- Ca1 In5 Pt1 (P4/mmm): r2SCAN bulk modulus 62 GPa
- Ag3 Au2 Sc4 (P-3m1): r2SCAN bulk modulus 93 GPa